DFT results

When the carbon–gallium complex (C(Ge)–Ga(Ge)) in germanium (Ge) (experimental lattice constants, q = -1, C_3v point group) is calculated with HSE06, the C–Ge separation averaged over 3 neighbours of the defect's carbon atom (64-site supercell, single-k-point sampling) is 2.078 Å.